Computed values

| Crystal | Space group | System | Functional | Remark | Result |
|---|---|---|---|---|---|
| ditantalum nitride | P-31m | point defect Ru_Ta, rich limits set by the pure elements or spontaneous vacancies, ignoring other compounds | r2SCAN meta-GGA | not checked against measurements | dissolution energy of Ru from bulk Ru (Ta-rich) 2.25 eV; dissolution energy of Ru from bulk Ru (N-rich) 0.70 eV |
| an extra Sc atom in amorphous InGaZnO4 | - | charge +3, Fermi level at mid-gap, mean over cells' lowest sites | HSE06 on r²SCAN geometries | not checked against measurements; a learned potential made the glass | solution energy relative to an isolated Sc atom -12.21 eV |
| Si3N4 in the amorphous state | - | one Kr atom, at one cell's lowest site, centred 2.68 Å from the nearest atom of the undisturbed glass, closest contact Kr to Si 2.77 Å | r²SCAN+rVV10 | not checked against measurements; a learned potential made the glass | solution energy (relative to the free gas, negative if bound) 1.63 eV; zero-point vibrational energy (ZPVE) correction to the solution energy 0.03 eV |
| an extra Co atom in borosilicate glass with four B to 15 Si | - | charge +1, Fermi level at mid-gap, mean over cells' lowest sites | r2SCAN meta-GGA | not checked against measurements; the glass is a bond-switching model | solution energy relative to bulk Co 2.66 eV; solution energy relative to an isolated Co atom -1.97 eV |
| SiO2 in the amorphous state | - | one NO molecule, at one cell's lowest site, centred 3.19 Å from the nearest atom of the undisturbed glass, closest contact N to O 2.97 Å | r²SCAN on r²SCAN+rVV10 geometries | not checked against measurements; a learned potential made the glass; the search can miss sites where the gas takes an electron or reacts | solution energy (relative to the free gas, negative if bound) -0.13 eV |
| dimolybdenum carbide | Pbcn | point defect Ni_C | RPBE on r²SCAN geometries | not checked against measurements | solution energy of Ni relative to bulk Ni and diamond 3.80 eV |
| an extra Mo atom in amorphous HfAl2O5 | - | charge +3, Fermi level at mid-gap, mean over cells' lowest sites | PBEsol on r²SCAN geometries | not checked against measurements; a learned potential made the glass; the glass settled further in some cells | solution energy relative to bulk Mo 2.67 eV; solution energy relative to an isolated Mo atom -4.45 eV |
| single interstitial Mo atom in a-Zr2Al2O7 | - | charge +5, Fermi level at mid-gap, mean over cells' lowest sites | r²SCAN+rVV10 on r²SCAN geometries | not checked against measurements; a learned potential made the glass | solution energy relative to bulk Mo 2.13 eV; solution energy relative to an isolated Mo atom -3.85 eV |
| Si36N22C28H54 model of a-SiCN:H at 39 at% H | - | one triplet O2 molecule, at one cell's lowest site, centred 2.69 Å from the nearest atom of the undisturbed glass, closest contact O to H 2.53 Å | PBE0-D3(BJ) on r²SCAN+rVV10 geometries | not checked against measurements; the glass is a bond-switching model; the search can miss sites where the gas takes an electron or reacts | solution energy (relative to the free gas, negative if bound) -0.20 eV |
| single interstitial In atom in a-SiO2 | - | charge +1, Fermi level at mid-gap, mean over cells' lowest sites | r²SCAN+rVV10 on r²SCAN geometries | not checked against measurements; a learned potential made the glass | solution energy relative to bulk In 0.29 eV; solution energy relative to an isolated In atom -2.35 eV |
| tungsten mononitride | Pm-3m | point defect Si_i | PBEsol on r²SCAN geometries | not checked against measurements | solution energy of Si relative to bulk Si -0.70 eV |
| a-SiO2 with OH:Si = 1:6 (Si36O75H6 cell) | - | one CH4 molecule, at one cell's lowest site, centred 3.3 Å from the nearest atom of the undisturbed glass, closest contact H to O 2.73 Å | PBE0-D3(BJ) on r²SCAN+rVV10 geometries | not checked against measurements; the glass is a bond-switching model | solution energy (relative to the free gas, negative if bound) -0.39 eV |
| H-free a-SiO_xC_y with 9 at.% C (cell composition Si42C10O64) | - | one Ne atom, at one cell's lowest site, centred 3.09 Å from the nearest atom of the undisturbed glass, closest contact Ne to O 3.10 Å | rev-vdW-DF2 on r²SCAN+rVV10 geometries | not checked against measurements; the glass is a bond-switching model | solution energy (relative to the free gas, negative if bound) -0.11 eV |
| interstitial Ru atom in borosilicate glass with a B:Si ratio of 4:15 | - | charge -1, Fermi level at mid-gap, mean over cells' lowest sites | DD-PBE0 on r²SCAN geometries | not checked against measurements; the glass is a bond-switching model | solution energy relative to an isolated Ru atom 2.27 eV |
| tungsten disilicide | I4/mmm | point defect Au_W, rich limits set by the pure elements or spontaneous vacancies, ignoring other compounds | optB86b-vdW on r²SCAN geometries | not checked against measurements; may not be converged with the cell's size | dissolution energy of Au from bulk Au (W-rich) 3.66 eV; dissolution energy of Au from bulk Au (Si-rich) 2.74 eV |
| interstitial Cd in fluorinated silica glass (SiOF) containing 7% F | - | charge +2, Fermi level at mid-gap, mean over cells' lowest sites | PBEsol on r²SCAN geometries | not checked against measurements; the glass is a bond-switching model | solution energy relative to bulk Cd 3.32 eV; solution energy relative to an isolated Cd atom 2.13 eV |